Calculated properties

r2SCAN predicts that the (0001) face of ZnAg₃ (P6₃/mmc, #194) has a work function of 4.6 eV.

PBE0 predicts that W₂Sc₅O₁₂ (C2/m, #12) has a calculated band gap of 2.2 eV.